Calculations on 1T-ZrSe2 (P-3m1) with r2SCAN+D3(BJ) yield a crystal density of 5.403 g/cm³, a mean distance to the closest neighbouring atom of 2.689 Å, an a of 3.786 Å, a c-axis length of 6.170 Å and a shortest Zr nearest-neighbor distance of 2.689 Å. In experiments on it, the density is 5.47 g/cm³ and a = 3.79, c = 6.18 Å (CdI2 type).
With SevenNet-l3i5 (machine-learned potential), we obtain for RuVO4 (P-421m, No. 113) (remark: doubtful: it relaxed to a cell whose proportions differ from the given one's by over 8%) a wavenumber of the lowest-lying optical phonon at the Brillouin zone centre (negative if imaginary) of 119.5 cm^-1.
Calculations on BeCd4Zn3Te8 (Pm, No. 6) ((100)-plane biaxial strain: +1%) with PET-MAD-S 1.6 (machine-learned potential) yield a cell volume per atom of 31.2 Å³ per atom.
With DFT-r2SCAN, we obtain for LaY (R3m, No. 160) ((0001)-plane biaxial strain: -1.5%) a strain perpendicular to the (0001) plane of 0.602 %.
With HSEsol, we obtain for Na3GdBr6 (R3, No. 146) (+1.5% [0001] uniaxial strain, lateral dimensions fixed) a maximum spin magnetic moment on a single atom of 6.870 μ_B.
With rSCAN, we obtain for InSc3O6 (Pm, No. 6) (remark: doubtful: it includes the strain energy of another functional's geometry) a ΔH_f of -3.22 eV atom⁻¹.
With GW (G₀W₀@PBE), we obtain for HfGe2TiO8 (C2/m, No. 12) ((010)-plane biaxial strain: -2%) a computed VBM–CBM gap of 3.19 eV.
Calculations on WMoS2Te2 (P-6m2) with DFT-PBEsol (remark: doubtful: it includes the strain energy of another functional's geometry) yield a ΔH_f of -0.43 eV atom⁻¹.
With DFT-PBEsol, we obtain for AuLi2AsO4 (P-42m, No. 111) a crystal density of 5.940 g/cm³, a mean distance to the closest neighbouring atom of 1.871 Å, an a of 4.804 Å, a c-axis length of 4.237 Å and an average distance from the O site to its 4 nearest neighbors of 2.018 Å.
Calculations on Li4Ag2CoO4 (P42/nmc, No. 137) with PBE+U yield a ΔH_f of -1.39 eV atom⁻¹.
Calculations on CuAuSn8 (C222) with PET-OMat-S (machine-learned potential) yield a cell volume per atom of 25.6 Å³ per atom.
With PBEsol+D3(BJ), we obtain for CaMgCd2Cl8 (P2/m, No. 10) (under +3.38% shear between [010] and [100]) a CBM effective mass of 0.45 m₀.